| Formula | Space group | Case | Method | Remark | net p-electron spin within the atom's projector augmented-wave sphere [electrons] |
|---|---|---|---|---|---|
| monoclinic HfO2 | - | cadmium substitutional on hafnium, charge -1, spin 1/2, about C1 symmetry, nucleus: O with 2 Hf at 1.98 to 2.04 Å and 1 Cd at 2.15 Å, 2.76 Å from the atom with the most spin | HSE06 | this charge is never the stable one | 0.036 |
| wurtzite AlN | - | defect pair of a scandium substitutional on aluminum and a nitrogen self-interstitial, charge +2, spin 1/2, about Cs symmetry, nucleus: N with 4 Al at 1.83 to 1.91 Å, 2.91 Å from the atom with the most spin, mean of 2 alike | HSE06 | - | 0.007 |
| BN | F-43m | Si on B's site next to a vacancy of B, charge -1, spin 1/2, about Cs symmetry, nucleus: N with 3 B at 1.52 Å, with the most spin | HSE06 | - | 0.506 |
| alpha-Al2O3 | R-3c | defect pair of a germanium substitutional on aluminum and a hafnium substitutional on aluminum, charge -1, spin 1/2, about C3 symmetry, nucleus: O with 4 Al at 1.86 to 1.98 Å, 3.02 Å from the atom with the most spin, mean of 3 alike | HSE06 | - | 0.010 |